First-principles data

At the HSE06 on r2SCAN geometries level, the C vacancy at the Si-core 30° Shockley partial in cubic SiC in F4̄3m (Burgers vector 1/6⟨112⟩, line along ⟨110⟩, glide plane (111), core structure: glide set, with its core atoms paired along the line, one defect per 12.3 Å of line) (remark: the same calculation in r2SCAN missed its lab check in Si) shows a dislocation binding energy for a Fermi level 0.77 eV above the valence band maximum, positive if attractive of 0.95 eV and a dislocation binding energy for a Fermi level 2.23 eV above the valence band maximum, positive if attractive of 2.32 eV.